the dipolar dissociation (DD) channel e⁻ + SeOCl → Cl⁻ + [SeO]⁺ + e⁻ (gas phase) was studied in ωB97M-V//ωB97X-D3(BJ) (remark: not checked against measurements), where its thermodynamic threshold energy at 0 K equals 8.69 eV.
AlMe2(OiPr) adsorbed on dried amorphous SiO2, with strained, exposed Si and 1.4 free OH per nm² (coverage 0.69 per nm², reacted: its Al on 1 O, its O on 1 Si, inserted into a surface bond, and in the surface 1 Si-O bond opened) was studied in RPBE-D3//r²SCAN+rVV10 (remark: the same calculation in r2SCAN+rVV10 missed its lab check; one small patch, and a learned potential made the glass; counts from the monomer, though the vapour can be largely dimers; the surface is metastable, as it has a lower form; other products may be lower), where its reactive adsorption energy E_ads vs. gas-phase adsorbate (more negative = stronger binding) equals -3.19 eV.
Within RPBE on rescaled r²SCAN geometries, a free-standing 0.82 nm diameter [100] nanowire of RuAl [Pm-3m] (12 atoms per repeat, as Al6Ru6, 300 K, current along the wire) (remark: not checked against measurements; functionals differ widely on its moments) is found to have a ballistic conductance G_b of 7.92 G₀, a ballistic electrical conductance divided by cross-section area of 1.12 ×10¹⁵ S/m², a per-area ballistic conductance ratio (G/A)/(G/A)_bulk of 0.904, a (σ/τ)/(σ/τ)_bulk at equal constant τ of 0.738 and a G↑/(G↑ + G↓) in the ballistic limit (↑ = majority spin) of 54 %.
Within GGA-PBEsol, interstitial O in diamond-cubic Ge [Fd-3m] (at the measured lattice, charge 0, C1 but nearly C2 symmetry, local vibrational mode: the 2nd highest of 2) is found to have an ω_harm (64-site cell, 1 k-point) of 419 cm⁻¹.
Within ωB97X-D3(BJ), gaseous Ru(O2CH)2⁺ (quartet, cation of: bis(formato)ruthenium) is found to have a net Hirshfeld charge on the Ru atom of 0.98 e, a Hirshfeld charge on each formato ligand of 0.01 e, a Hirshfeld spin population ρ_spin(Ru) of 2.67 and a Hirshfeld spin population on each formato ligand of 0.17.
A surface Zn atom (bonded to 3 O, and to Cl of the adsorbate; 1.3 Å below the adsorbate-free surface's top heavy atom) beside reacted SiCl4 (split into Cl3Si (on O) and Cl (on Zn)) on hydroxylated wz-ZnO(0001) (5.6 μ-OH nm⁻²) (θ = 0.92 nm⁻²) was studied in HSE06 ΔSCF on r²SCAN+rVV10 geometries (remark: its lab check passed, but had no case like this; the slab has an unscreened polarization field; the slab's own field lowers the top's lines by roughly 0.2 eV against the substrate's; its calibration, in a metal, may not carry over; other products may be lower), where its Zn 2p3/2 XPS peak position on a binding-energy scale zeroed at the adsorbate-free surface's vacuum level and calibrated with one measured line equals 1024.14 eV.
tetragonal ScAg2 [I4/mmm, No. 139] (r2SCAN lattice parameters and atomic positions) was studied in PBEsol + Boltzmann transport with a constant mean free path (remark: the same calculation in r2SCAN missed its lab check; the mean Hall coefficient's sign depends on the scattering that is assumed), where its weak-field ordinary Hall coefficient at 295 K with the magnetic field along the a axis equals -1.58 ×10⁻¹⁰ m³/C, its low-field ordinary Hall coefficient R_H at 295 K for B ∥ c equals 3.11 ×10⁻¹⁰ m³/C and its direction-averaged initial slope dρ_H/dB of the ordinary Hall resistivity at 295 K (negative if electron-like) equals -0.017 ×10⁻¹⁰ m³/C.
tetragonal LaPt2B2C [I4/mmm, No. 139] (r2SCAN lattice parameters and atomic positions) was studied in PBEsol + Boltzmann transport with a constant mean free path (remark: not checked against measurements), where its transverse Lorentz-force magnetoresistance Δρ/ρ (mean over three axes, B × MFP = 100 T nm) equals 1.7 %, its transverse Lorentz-force magnetoresistance Δρ/ρ (mean over three axes, B × MFP = 1000 T nm) equals 34 %, its ordinary (orbital) longitudinal magnetoresistance averaged over three axes at a field–mean-free-path product of 100 T nm equals 0.74 % and its ordinary (orbital) longitudinal magnetoresistance averaged over three axes at a field–mean-free-path product of 1000 T nm equals 19 %.
An O atom (bonded to 1 In and 2 Ga at 1.85 to 2.15 Å) in amorphous 2:2:1 indium-gallium-zinc oxide (quenched structure 5, no defects) was studied in r²SCAN (remark: such values missed their lab check; a learned potential made the glass), where its C_Q(¹⁷O) equals 5.47 MHz and its asymmetry η_Q of the quadrupole coupling tensor equals 0.24.
gaseous Re(OH)2⁻ (quintet, anion of: dihydroxorhenium) was studied in ωB97X-D3(BJ), where its net Hirshfeld charge on the Re atom equals -0.23 e, its Hirshfeld (stockholder) charge on each hydroxo group equals -0.39 e, its Hirshfeld spin population ρ_spin(Re) equals 3.72 and its spin population on each coordinated hydroxide from Hirshfeld analysis equals 0.14.
Within r²SCAN, substitutional Mg on the Ta site in amorphous Ru37Ta37N26 (averaged over sites) (remark: not checked against measurements; a learned potential made the glass; only 2 sites gave a value) is found to have an energy of substitution with Mg and Ta chemical potentials taken from the bulk elements of 0.97 eV.
The reaction HfCp(NMe2)3 → Hf(C5H5)(NMe2)2* + NMe2* (HfCp(NMe2)3 = (cyclopentadienyl)tris(dimethylamido)hafnium) at a full inhibitor layer of octylphosphonic acid (bound by OctPO3H2 → PC8H18O3* + ½ H2; 5.4 per nm²) on bare W(110) slab (1.48 nm² supercell, gas pressure 10 Pa) was studied in transition-state theory on rev-vdW-DF2//r²SCAN+rVV10 (remark: not checked against measurements; a structure isn't fully relaxed; a surface atom is drawn up, over an unknown barrier; from a constrained structure, not a true saddle; its electronic state is in doubt; the final products' energy is unknown; with estimated vibrations), where its lg(r_net / s⁻¹) per site, competing pathways excluded, T = 150 °C equals -168.3, its lg(r_net / s⁻¹) per site, competing pathways excluded, T = 250 °C equals -137.5 and its lg(r_net / s⁻¹) per site, competing pathways excluded, T = 350 °C equals -116.6.
gaseous SiCl4(PH3) was studied in PBE0-D3(BJ), where its electric dipole moment equals 0.58 D, its HOMO eigenvalue equals -7.86 eV, its computed frontier orbital energy gap equals 7.01 eV, its zero-point vibrational correction equals 84.0 kJ/mol, its standard molar entropy S°_m(298 K) equals 461 J/(mol K) and its strongest IR band position (harmonic) equals 616 cm⁻¹.
N on O's site with added H near the interface of amorphous HfO2 on amorphous In3GaZn2O8 (6.4 Å into the amorphous In3GaZn2O8 from interface 1) was studied in r²SCAN (remark: one site in one model; the passivant doesn't stay bonded at the defect; this method missed its lab check), where its length of the O-H bond, charge +4 equals 0.972 Å, its ω_e of the O-H stretch, charge state +4 equals 3639 cm⁻¹, its anharmonic O-H stretch vibration wavenumber, q = +4 equals 3438 cm⁻¹, its harmonic O–D stretching frequency, charge state +4 equals 2649 cm⁻¹ and its anharmonic O–D stretching-mode wavenumber (q = +4) equals 2543 cm⁻¹.
Within r²SCAN-D4/SMD//B3LYP-D4 with no outer waters, the conversion of aqueous [Cu(H2O)6]²⁺ to [Cu(NCS)(H2O)5]⁺ by uptake of NCS⁻ and loss of H2O (ligand, in any protonation state: thiocyanate) (remark: the same calculation in ωB97M-V/SMD missed its lab check; the method's mean absolute error on like measurements is 8.8 log units) is found to have a decadic logarithm of the complexation constant at 25 °C of 9.1.
Within TASK on r²SCAN geometries, bulk Si (Fd-3m) containing C_Si defects at a site fraction of 0.463% (2.3×10²⁰ cm⁻³) (periodic neutral impurities, r2SCAN lattice of the undoped host, spin-orbit coupling neglected) (remark: not checked against measurements) is found to have a folding-corrected conduction band slope dE/dk relative to the undoped band's, at the energy one electron per dopant would fill up to of 0.98, a spectral weight of the unfolded conduction band at the level corresponding to one electron per dopant of 97 %, a fraction of conduction-band weight on carbon at the level one electron per dopant would fill to of 1.0 % and a contribution of the replaced host atom to the conduction band before doping, at the Fermi level for one electron per dopant of 0.5 %.
the first transition state in the aqueous cleavage of the B-O bond of B(OH)2-OSi(OH)3 (a cluster model of borosilicate glass) by NH2O⁻ (3 further explicit waters, etchant at 1 mol/L, associative path; at this point: B-O forms) was studied in ωB97M-V/SMD//B3LYP-D4, where its bond order (Wiberg) of the B–O linkage to the departing fragment equals 0.92, its q_IAO(central B) equals 0.90 e, its IAO charge on the leaving O equals -0.89 e and its Wiberg index for the partially formed B-O bond equals 0.21.
Within harmonic transition-state theory on r²SCAN+rVV10//rev-vdW-DF2, the reaction Pt(Cp)* → Pt* + (Cp)* on Si-terminated PtSi(011) (axes b < a < c) (remark: the same calculation in rev-vdW-DF2 missed its lab check on barriers; the saddle has no imaginary mode on a rigid slab) is found to have a log10(k_f/s⁻¹) at 200 °C of 4.6, a log10(k_f/s⁻¹) at 300 °C of 6.3, a log10(k_f/s⁻¹) at 400 °C of 7.4 and a common logarithm of the rate constant of the back reaction in s⁻¹ per site, at 300 °C and unit coverages of 10.1.
Within B2GP-PLYP-D3(BJ)//ωB97X-D3(BJ), gaseous CFI3 (name: fluorotriiodomethane) (remark: not checked against measurements) is found to have an AIE (cation rearranges) of 9.10 eV, a VEA of 1.21 eV, an EA_ad of 1.94 eV and a VDE (anion) of 2.28 eV.
Within HSE06 ΔSCF on r²SCAN+rVV10 geometries, a C atom (bonded to 3 H and N; one of 4 alike) of intact adsorbed SiMe2(NMe2)2 on hydroxylated (-111) surface of monoclinic ZrO2 with 4.5 bridging OH groups per nm² (θ = 0.75 nm⁻²) (remark: not checked against measurements; a bond of the surface opens) is found to have a C 1s core-level shift with respect to C bound to 3 H and N in gaseous bis(dimethylamino)dimethylsilane of -0.55 eV.
tetragonal Pt5CdAs [P4/mmm, No. 123] (r2SCAN lattice parameters and atomic positions) was studied in PBEsol + Boltzmann transport with a constant mean free path (remark: the same calculation in r2SCAN missed its lab check), where its apparent carrier conc. n_Hall at 295 K (from magnitude of avg. R_H) equals 1.15 ×10²² cm⁻³ and its Hall mobility at 295 K divided by the mean free path in nm equals 3.63 cm² V⁻¹ s⁻¹.
Within r²SCAN ΔSCF, an In atom (with a share of the trapped electrons; neighbours O at 2.16, 2.23, 2.32 and 2.39 Å; nearest metal Ga at 3.30 Å; 3.45 Å from the defect) at interstitial H (charge -1; as a hydroxyl; nearest metals Ga at 2.4 Å, Ga at 2.5 Å, Ga at 2.7 Å, In at 2.8 Å and Ga at 2.9 Å) in amorphous InGaZnO4 (remark: not checked against measurements; a learned potential made the glass; it may ionize in a larger cell; metals trap two of the electrons, and in HSE06 such forms are almost never as stable as charge +1; without the cell's charged background, about 0.2 eV higher per unit of positive charge) is found to have a ΔBE(In 3d) relative to the In mean in the defect-free film of -1.15 eV.
Within r²SCAN, Re on Al's site in Al6Re [Cmcm] (the 8g Al site) is found to have a ΔV_rel, 224-site supercell of -1.3 Å³, a shortest defect–Re distance of 2.58 Å and a Re defect-atom offset from the site center, Δr of 0.26 Å.
oxygen at a coherent Σ3 (111)[1-10] twin boundary in face-centered cubic copper (number of solute atoms per unit GB area = 1.51 nm⁻²) was studied in RPBE (remark: the same calculation in r2SCAN missed its lab check), where its strongest-binding-site segregation energy, relative to the most stable site in bulk Cu (negative if bound) equals -0.08 eV.
Within ωB97M-V//ωB97X-D3(BJ), the dissociative attachment process e + MgFCl → F + MgCl⁻ in the gas phase (remark: not checked against measurements) is found to have a thermodynamic threshold energy at 0 K of 4.37 eV.
orthorhombic TiSi2 [Fddd, No. 70] (C54 cell with b < a < c, [010] tension with full relaxation of lateral and shear stresses) was studied in r²SCAN, where its frequency of the softest non-translational phonon mode in a small supercell under 15% tensile strain (negative values denote imaginary modes) equals 0.70 THz.
Within HSE, the (Si_Hf–Mg_Hf) defect complex in orthorhombic HfO2 [Pca21, No. 29] (ground-state configuration in each charge state) (remark: not checked against measurements) is found to have a relaxation volume ΔV_rel of the -3 charge state, Fermi energy at the valence band edge of 6.9 Å³ and a relaxation volume for q = -3, E_F at the CBM of 2.7 Å³.
Within r²SCAN, Ni on Al's site in Al [Fm-3m] (remark: the same calculation in PBEsol missed its lab check) is found to have a one third of the trace of the isotropic elastic dipole tensor, Tr(P)/3 (positive if the defect expands the lattice) of -5.3 eV.
the fcc Ag/fcc Cu (111) interface (from bottom to top, interface supercell of 3:4 surface cells, strain no more than 0.3%, close-packed rows 30° off those of the crystal before) was studied in LAK + Landauer transport (remark: the same calculation in r2SCAN missed its lab check; an idealized interface), where its RA product equals 0.262 fΩ m², its mean electron reflection probability for incidence from the lower Ag equals 10.7 %, its electron reflection coefficient R (mean), top Cu side incidence equals 29.9 % and its G/A (Landauer) equals 0.7774 ×10¹⁵ S/m².
Within HSE, the hydrogen interstitial (H_i) in the vicinity of the interface between HfO2/SiO2 and Si0.75Ge0.25(001) coherently strained to silicon (depth 0.4 Å in Si0.75Ge0.25 from interface 4 between its lower (001) face and SiO2, coordinated by 2 Si at q = +1, by 1 Si at q = -1) (remark: one site in one model; one charge is only metastable; its depth differs with its charge; this method missed its lab check) is found to have a trap energy E_T − E_V for the 0/-1 transition, with respect to the Si0.75Ge0.25 valence band of -0.81 eV, a thermodynamic transition level (0/-1), energy below the conduction band edge of Si0.75Ge0.25 of 1.73 eV, a 0/-1 trap level above the valence band edge of amorphous HfO2 of 2.69 eV, an E_CBM(a-HfO2) − ε(0/-1) of 2.86 eV, a 0/-1 trap level above the valence band edge of amorphous SiO2 of 3.26 eV and an E_CBM(a-SiO2) − ε(0/-1) of 4.21 eV.
TiFe [Pm-3m] (r2SCAN structure) was studied in LAK + Boltzmann transport with a constant relaxation time (remark: the same calculation in r2SCAN missed its lab check on Hall coefficients for a constant mean free path), where its ordinary low-field Hall coefficient R_H at 295 K (negative for electrons) equals 8.63 ×10⁻¹⁰ m³/C.
Ni_i in monoclinic B4C [Cm, No. 8] was studied in HSE (remark: a lower state may be missing; a charge may not be stable; this method missed its lab check), where its upper limit of the stable charge-state range equals 2 e and its lowest thermodynamically stable charge state equals -2 e.